pyrochlore bismuth ruthenate (111) deposited on orthorhombic potassium triselenide (110); r2SCAN+rVV10 (remark: this method failed a lab check: work of separation); work of separation W_sep 0.660 J/m^2
cubic boron arsenide (110) deposited on cubic lead selenide (100); r2SCAN+rVV10; work of separation W_sep 0.347 J/m^2; shortest film–substrate distance 2.07 Å; interfacial dipole shift 0.470 eV
tetragonal Zr₃GeO₈(101) deposited on orthorhombic ScAlN₂(100) [wurtzite (11-20)], lattice match 2; r2SCAN+rVV10; work of separation W_sep 2.05 J/m^2; shortest film–substrate distance 1.78 Å; interfacial dipole shift -0.268 eV
CrB-type ScSi; r²SCAN; r2SCAN work of adhesion to Cu(111) 1.96 J/m^2; r2SCAN interface energy with Cu(111) 0.82 J/m^2; W_ad/W_coh with Cu(111) (r2SCAN) 0.626
P-3m1 PtTe2(0001) on Pm-3m ScF3(110); r2SCAN+rVV10 (remark: this method failed a lab check: work of separation); work of separation W_sep 0.145 J/m^2
NiGeTeO₆ in P312; r2SCAN+U; G-modulus 82 GPa; Young modulus 211 GPa
2L-CdI₂ (SG 166); r2SCAN+rVV10; ideal work of separation 0.194 J/m^2; shear stiffness per unit area 8.60 GPa/nm; gap between the layers' outermost nuclei 3.47 Å
Si₁₋ₓGeₓ (x = 0.25)–Si₁₋ₓGeₓ (x = 0.125) heterointerface on a (001) Si₀.₇₅Ge₀.₂₅ substrate; HSE06 + SOC; E_c(second layer) - E_c(first layer) -0.103 eV; E_v(first layer) - E_v(second layer) 0.0801 eV; calculated band gap E_g of the first layer 1.02 eV; calculated band gap E_g of the second layer 0.997 eV
hexagonal tungsten diselenide (0001)/spinel silver molybdate (111) interface; r2SCAN+rVV10 with HSE06 band edges; E_v(film) - E_v(substrate) 0.0549 eV; E_c(film) - E_c(substrate) -2.03 eV
tetragonal ditungsten boride (101) deposited on hexagonal aluminum nitride (112̄0); r2SCAN+rVV10 (remark: this method failed a lab check: work of separation); work of separation W_sep 2.55 J/m^2
Ba₆ZrS₈ (barium zirconium sulfide) in Fm3̄m; r²SCAN; epitaxial strain on germanium (001) at the optimal symmetry-conserving lattice match 9.8 %; smallest commensurate supercell area on Ge(001) with at most 2% strain 80 Å²; misfit strain for the best simple symmetry-preserving match to Ge(001) 9.8 %; epitaxial strain on Ge(001) (best simple match) 9.8 %
cubic indium antimonide (110)/orthorhombic rubidium pentasulfide (001) interface; r2SCAN+rVV10 with HSE06 band edges; E_v(film) - E_v(substrate) 1.39 eV; E_c(film) - E_c(substrate) -1.28 eV